Simulation summary

Calculations on Bi2SnIn2 in C2/m, #12 with rev-vdW-DF2 yield a lowest optical phonon at the zone centre (negative if imaginary) of 18.47 cm⁻¹. Calculations on TaNbW3 in I4mm with SevenNet-l3i5 (machine-learned potential) yield a shear modulus (Hill average) of 66.33 GPa, a Young's modulus (Hill average) of 183.6 GPa, an elastic constant C11 of 342.9 GPa, an elastic constant C12 of 222.1 GPa, an elastic constant C13 of 222.8 GPa and an elastic constant C33 of 351.9 GPa. Calculations on NbMo2CN2 in Amm2 with r2SCAN meta-GGA yield a formation energy of -0.71 eV per atom. Calculations on Al2Ga2InP5 in I-4m2, #119 with vdW-DF-C09 (remark: doubtful: it includes the strain energy of another functional's geometry) yield a formation energy of -0.41 eV per atom.